Compound  Symmetry  Case  Theory  Remark  Result
CuSbTe  C2/m, No. 12  (100) slab  r2SCAN+rVV10  perhaps lowered by a distortion  surface energy 0.33 J/m2
Co₄Pd₃  I4/mmm, No. 139  -  revTPSS  -  formation energy 0.03 eV/atom
Ca₅Ag₃  I4/mcm, No. 140  -  r2SCAN  -  bulk modulus 32 GPa
CaBi₂Se₄  P2/m, No. 10  -  HSE06  -  calculated band gap 1.45 eV
RbNb₄O₆  P4/mmm, No. 123  -  r2SCAN  -  density 6.38 g/cm³; energy above competing phases -14 meV/atom; cohesive energy 6.42 eV/atom; states at Fermi level 0.27 per eV per atom
Ca₃BN₃  P4/mmm, No. 123  -  r2SCAN+rVV10  -  net magnetic moment 0.00 μB/atom
Ag₂HgGeSe₂S₂  P1, No. 1  -  r2SCAN  -  electronic permittivity by r2SCAN 8.30
NiAuSb₄  P2₁/c, No. 14  -  r2SCAN  -  formation energy -0.12 eV/atom
YScAl  Cmcm, No. 63  -  r2SCAN  -  density 3.70 g/cm³; energy above competing phases 37 meV/atom; cohesive energy 4.23 eV/atom; states at Fermi level 0.81 per eV per atom
Zr₄N  Cmce, No. 64  (041) slab  r2SCAN  -  surface energy 1.88 J/m2
Ba₄HfSb₄  P4̄3n, No. 218  -  r2SCAN+rVV10  -  bulk modulus 34 GPa
K₄MgF₆  R3̄c, No. 167  -  HSE06  -  calculated band gap 8.47 eV
Ag₃CdSi₂AsSe₅  P1, No. 1  spin-unpolarized  r2SCAN+rVV10  -  volume 24.6 Å³/atom
Zr₄C₃O  Cmmm, No. 65  (201) slab  r2SCAN  -  surface energy 1.62 J/m2
Ag₂MgGeTe₄  I4̄, No. 82  -  r2SCAN+rVV10  -  shear modulus 13 GPa; Young's modulus 36 GPa
Ce₃Ta₂N₆  I4/mmm, No. 139  -  r2SCAN  -  formation energy -1.62 eV/atom